Computed values

monoclinic TaLuS$_{2}$Se$_{2}$ (space group Pm) was studied in PBE+D3(BJ), where its density of states within about 0.2 eV of the Fermi level equals 0.135 states/eV per atom.